At the r²SCAN level, Al2SbAs (space group Cmmm) shows a formation energy of -0.35 eV per atom.
According to HSE, monoclinic GaAl₂In₂BP₆ (space group Cm, #8) has a formation energy of -0.36 eV per atom.
According to r²SCAN, trigonal La₂Ir₆Zn (space group P3̄m1, #164) has a formation energy of -0.38 eV per atom.
According to optB88-vdW, monoclinic Pt₅Cu (space group C2/m, #12) (remark: doubtful: it includes the strain energy of another functional's geometry) has a formation energy of -0.05 eV per atom.
At the PET-MAD-S 1.6 (machine-learned potential) level, CaPbCu2As2F2 (space group Imma) shows a formation energy of -1.44 eV per atom.
At the TM level, rhombohedral SrNiSi₂ (space group R3̄m, #166) (remark: doubtful: it includes the strain energy of another functional's geometry) shows a formation energy of -0.60 eV per atom.
At the r²SCAN level, tetragonal RbSrCl₃ (space group P4/mbm, #127) shows a formation energy of -2.57 eV per atom.
At the r²SCAN level, rhombohedral SrEuCa₁₂ (space group R3̄, #148) shows a formation energy of 0.01 eV per atom.
At the GGA-PBEsol level, monoclinic Ba₄Co₃NiGa₈ (space group Cm, #8) shows a formation energy of -0.35 eV per atom.
According to GGA-PBEsol, orthorhombic Ti₅In (space group Cmmm, #65) has a formation energy of -0.11 eV per atom.
At the HSE level, monoclinic BeCuGaSe₃ (space group Cm, #8) shows a formation energy of -0.71 eV per atom.
According to PET-OMAD-S (machine-learned potential), rhombohedral Sc₂TeSe (space group R3m, #160) has a formation energy of -1.48 eV per atom.
At the MACE-MPA-0 (machine-learned potential) level, monoclinic Hf₄Ti₂SiGe₃ (space group Cm, #8) shows a formation energy of -0.63 eV per atom.
At the HSE level, cubic Cs₃ScF₆ (space group Fm3̄m, #225) shows a formation energy of -3.41 eV per atom.
According to HSE, Sr3Ta2TiO9 (space group P-3m1) has a formation energy of -3.06 eV per atom.
At the r²SCAN level, monoclinic Ca₂Pd₂Au₃ (space group C2/m, #12) shows a formation energy of -0.69 eV per atom.